[vdW-DF2] AuCu3-type ScGa3, point defect Sn_{Ga}, site fraction 1/24 (remark: doubtful): density of states within about 0.4 eV of the Fermi level = 0.353 states/eV per atom